DFT results

HSE06 on r2SCAN geometries gives an O atom (bonded to 1 In and 2 Ga at 1.82 to 2.10 Å) (the lower in coupling of 2 such) in InGaZnO₄ (amorphous, low density, 4.75 g/cm³) (defect-free, quenched sample 4) (remark: such values missed their lab check; a learned potential made the glass) a nuclear quadrupole coupling constant C_Q of ¹⁷O of 4.07 MHz.